{"compound": "monoclinic NaAlF₅", "space_group": "C2/c, monoclinic", "method": "r²SCAN shifted to the HSE06 gap", "n(589 nm)": 0.50}
{"compound": "triclinic Li₆Ru₂O₇", "space_group": "P1̄, triclinic", "method": "r²SCAN shifted to the HSE06 gap", "n(589 nm)": 1.09}
{"compound": "monoclinic Ag₂RuO₂F₄", "space_group": "C2/m, monoclinic", "method": "r²SCAN+rVV10 shifted to the HSE06 gap", "n(589 nm)": 3.57}
{"compound": "monoclinic C₁₀H₄Cl₂N₄S₄", "space_group": "P2₁/c, monoclinic", "method": "r²SCAN+rVV10 shifted to the HSE06 gap", "n(589 nm)": 3.46}